Simulation summary

Calculations on the band of the symmetric C-H stretch of CH3 bonded to Ga (2 modes per cell) at the reacting site after the step O-SiMe3* + GaMe3 → O-GaMe2* + SiMe4 (earlier: SiMe3(NMe2) binds at O-H and loses NMe2 as HNMe2) on hydroxylated α-cristobalite SiO2(101) (single silanols, 4.9 OH/nm²) (computational cell 1.6 nm² in area) with rev-vdW-DF2 (remark: the product may have lower forms) yield a mean length of the stretching bonds of 1.100 Å.
Calculations on the band of the antisymmetric N-H stretch of weakly hydrogen-bonded NH2 bonded to Si (3 modes per cell) at the reacting site before the step N-H* + SiPh(OMe)3 → N-SiPh(OMe)2* + MeOH on β-Si3N4(0001) covered with NH2 (6.0 nm⁻²) and NH (6.0 nm⁻²) (computational cell 1.5 nm² in area) with rev-vdW-DF2 yield a mean length of the stretching bonds of 1.021 Å.
With rev-vdW-DF2, we obtain for the band of the Si-O stretch of OH bonded to Si (2 modes per cell) at the reacting site before the step O-H* + MoO2Cl2 → O-MoO2Cl* + HCl on Si(100)-(2×1), with one OH and one H on each dimer, and every OH on the same side of the row (1.2 nm² cell) a mean length of the stretching bonds of 1.685 Å.